Computed values

LuTe3 (Cmcm), spin-orbit: if heavy; the bands' velocities (r²SCAN, with PBEsol's spin-orbit correction); plasma frequency (r2SCAN, with any SOC correction): 5.84 eV
Hf2CdN (P6_3/mmc), spin-orbit: if heavy; the bands' velocities (r²SCAN, with PBEsol's spin-orbit correction); plasma frequency (r2SCAN, with any SOC correction): 3.99 eV
Mg2AuIn (P4/mmm), spin-orbit: if heavy; the bands' velocities (r²SCAN, with PBEsol's spin-orbit correction); plasma frequency (r2SCAN, with any SOC correction): 7.90 eV